Simulation summary

cubic Hf1 Re1 W2 in Fm-3m, No. 225 by r²SCAN → root mean square Fermi velocity 8.81 10⁵ m/s
SnBi3Sb6 in R3m by r2SCAN+rVV10 → root mean square Fermi velocity 6.79 10⁵ m/s, lowest Drude plasma frequency in any crystal direction 2.77 eV, resistivity scaling figure of merit ρ_0 × λ 34.2 10⁻¹⁶ Ω m², ρ_0λ along the optimal transport axis 30.2 10⁻¹⁶ Ω m², ρλ along the worst axis 46.7 10⁻¹⁶ Ω m², unscreened plasma frequency along a 3.38 eV
Sc3TiTa2 in P4mm by r²SCAN → root mean square Fermi velocity 2.57 10⁵ m/s, unscreened plasma frequency along a 3.63 eV, intraband plasma frequency for b-axis polarisation 3.63 eV, intraband plasma frequency for c-axis polarisation 1.06 eV
orthorhombic As1 Ru1 in Pnma, No. 62 by r²SCAN → root mean square Fermi velocity 3.49 10⁵ m/s
cubic Ni1 Ti1 Zn2 in Fm-3m, No. 225 by r²SCAN → root mean square Fermi velocity 3.10 10⁵ m/s, unscreened plasma frequency along a 3.07 eV, intraband plasma frequency for b-axis polarisation 3.07 eV, intraband plasma frequency for c-axis polarisation 3.07 eV
rhombohedral As1 Ge2 Se1 in R-3m, No. 166 by r²SCAN → root mean square Fermi velocity 8.76 10⁵ m/s, unscreened plasma frequency along a 7.56 eV, intraband plasma frequency for b-axis polarisation 7.56 eV, intraband plasma frequency for c-axis polarisation 6.89 eV
hexagonal Cd1 Cu4 Sn1 in P63mc, No. 186 by r²SCAN → root mean square Fermi velocity 8.54 10⁵ m/s, unscreened plasma frequency along a 4.94 eV, intraband plasma frequency for b-axis polarisation 4.94 eV, intraband plasma frequency for c-axis polarisation 6.10 eV
Sr2MgSnO6 in Fm-3m by r²SCAN → root mean square Fermi velocity 2.54 10⁵ m/s, unscreened plasma frequency along a 2.28 eV, intraband plasma frequency for b-axis polarisation 2.28 eV, intraband plasma frequency for c-axis polarisation 2.28 eV